Computed values

Formula, Space group, Case, Method, Remark, Result
Ir₂Al₉, "P2₁/c, monoclinic", -, DFT (r2SCAN), without LO-TO splitting, highest optical phonon frequency at Γ 466 cm-1
Te₂O₅, "P2₁, monoclinic", 600 K, DFT (r2SCAN), -, wavenumber below which vibrational modes carry 50% of the heat current 53 cm-1; wavenumber below which vibrational modes carry 90% of the heat current 168 cm-1
Cs2SnS3, C2/m, -, r²SCAN+rVV10, -, Cs root mean square displacement (1D RMSD) at 298 K 0.182 Å; Sn root mean square displacement (1D RMSD) at 298 K 0.143 Å; S root mean square displacement (1D RMSD) at 298 K 0.177 Å
Mg3HgS4, P-43m, -, DFT (r2SCAN), signs depend on the cell's orientation, ionic contribution to the electro-optic coefficient r41 -1.72 pm/V
Sc₄Ti₃O₁₂, "P1, triclinic", -, DFT (r2SCAN), signs depend on the cell's orientation, d11 -2.9 pC/N; d12 -6.4 pC/N; d13 2.2 pC/N; d14 0.9 pC/N; d15 1.7 pC/N; d16 11.4 pC/N
ordered CuIn₀.₅Ga₀.₅Te₂, "I4̄2m, tetragonal", -, r²SCAN and r²SCAN+rVV10, -, static k value 14.2
Cs2Mn3Se4, Ibam, at 300 K, r²SCAN+rVV10, -, κph ∥ a 1.7 W/mK; lattice thermal conductivity along the b axis 1.5 W/mK; κ_lat (c axis) 1.3 W/mK
Y₂TeSe₂, "Immm, orthorhombic", 300 K, r²SCAN+rVV10, -, cubic-to-harmonic force ratio in percent at classical thermal displacements 18; percentage share of four-phonon interactions in the scattering of heat-conducting phonons 19; percentage contribution of tunneling to thermal conductivity 2
YPS, Pnma, -, DFT (r2SCAN), -, "√⟨u_a²⟩ of S at 298 K 0.074 Å; S rms displacement from equilibrium along b, ⟨u_b²⟩^(1/2), at 298 K 0.072 Å; S c-axis RMS displacement at 298 K 0.080 Å"
VBr2, P-3m1, at 600 K, r²SCAN+U+rVV10, -, median free path of the heat carriers 17 nm; median group velocity vg of the heat carriers 2.1 km/s; median relaxation time of heat-carrying phonons 6.7 ps
Yb2O2S, P-3m1, at 300 K, DFT (r2SCAN), -, median free path of the heat carriers 68 nm; median group velocity vg of the heat carriers 2.3 km/s; median relaxation time of heat-carrying phonons 29 ps
HoOCl, "P4/nmm, tetragonal", -, DFT (r2SCAN), -, specific heat at constant volume at 298 K 0.296 kJ/(kg K)
Gd₂Zn(SO₄)₂(TeO₃)₂, "P1̄, triclinic", -, r²SCAN and HSE06, -, frequency of the highest polar LO mode 1229 cm-1
BaCu2SnSeS3, P1, at 300 K, r²SCAN+rVV10, -, cubic-to-harmonic force ratio in percent at classical thermal displacements 23; percentage share of four-phonon interactions in the scattering of heat-conducting phonons 9; percentage contribution of tunneling to thermal conductivity 9
Ga₂SnTe, "I4̄2d, tetragonal", 600 K, r²SCAN+rVV10, -, cubic-to-harmonic force ratio in percent at classical thermal displacements 27; percentage share of four-phonon interactions in the scattering of heat-conducting phonons 23; percentage contribution of tunneling to thermal conductivity 4
Hf(SeO3)2, P21/c, holes, r²SCAN+SOC, -, absolute Seebeck coefficient S(T = 300 K) at doping level N = 1e+18 cm⁻³ 688 μV K⁻¹; absolute Seebeck coefficient S(T = 300 K) at doping level N = 1e+19 cm⁻³ 491 μV K⁻¹; absolute Seebeck coefficient S(T = 300 K) at doping level N = 1e+20 cm⁻³ 301 μV K⁻¹; absolute Seebeck coefficient S(T = 300 K) at doping level N = 1e+21 cm⁻³ 150 μV K⁻¹
Li₂BeCl₄, "Pnma, orthorhombic", -, DFT (r2SCAN), -, "√⟨u_a²⟩ of Cl at 298 K 0.131 Å; Cl rms displacement from equilibrium along b, ⟨u_b²⟩^(1/2), at 298 K 0.131 Å; Cl c-axis RMS displacement at 298 K 0.118 Å"
BaMgS₂, "Pnma, orthorhombic", -, r²SCAN+rVV10, without LO-TO splitting, highest optical phonon frequency at Γ 426 cm-1
Sr₂RhO₄, "I4₁/acd, tetragonal", -, DFT (r2SCAN), -, averaged Sr self-IFC 112 N/m; averaged Rh self-IFC 458 N/m; averaged O self-IFC 148 N/m
ordered Mg₀.₅Cd₀.₅Te, "R3m, rhombohedral", -, DFT (r2SCAN), -, NLO coefficient d_powder 25.2 pm/V; maximum second-order NLO coefficient d for co-polarized fundamental and SH waves 36.0 pm/V; Miller's rule coefficient Δ 0.192 pm/V
Cu₂SiSe₃, "Cmc2₁, orthorhombic", -, DFT (r2SCAN), -, "√⟨u_a²⟩ of Cu at 298 K 0.131 Å; Cu rms displacement from equilibrium along b, ⟨u_b²⟩^(1/2), at 298 K 0.130 Å; Cu c-axis RMS displacement at 298 K 0.123 Å; √⟨u_a²⟩ of Si at 298 K 0.090 Å; Si rms displacement from equilibrium along b, ⟨u_b²⟩^(1/2), at 298 K 0.090 Å; Si c-axis RMS displacement at 298 K 0.090 Å"
Zn2SnSiAs4, I-42m, -, DFT (r2SCAN), -, Zn root mean square displacement (1D RMSD) at 298 K 0.105 Å; Sn root mean square displacement (1D RMSD) at 298 K 0.092 Å; Si root mean square displacement (1D RMSD) at 298 K 0.086 Å; As root mean square displacement (1D RMSD) at 298 K 0.089 Å
SnB2S4, Cccm, electrons, r²SCAN+SOC, -, absolute Seebeck coefficient S(T = 600 K) at doping level N = 1e+18 cm⁻³ -683 μV K⁻¹; absolute Seebeck coefficient S(T = 600 K) at doping level N = 1e+19 cm⁻³ -486 μV K⁻¹; absolute Seebeck coefficient S(T = 600 K) at doping level N = 1e+20 cm⁻³ -293 μV K⁻¹; absolute Seebeck coefficient S(T = 600 K) at doping level N = 1e+21 cm⁻³ -122 μV K⁻¹
NASICON LiTi₂(PO₄)₃, -, conduction electrons, r²SCAN+SOC, "The electrons are so heavy that they may hop rather than move in bands, which the calculation assumes", absolute Seebeck coefficient S(T = 600 K) at doping level N = 1e+18 cm⁻³ -820 μV K⁻¹; absolute Seebeck coefficient S(T = 600 K) at doping level N = 1e+19 cm⁻³ -621 μV K⁻¹; absolute Seebeck coefficient S(T = 600 K) at doping level N = 1e+20 cm⁻³ -423 μV K⁻¹; absolute Seebeck coefficient S(T = 600 K) at doping level N = 1e+21 cm⁻³ -226 μV K⁻¹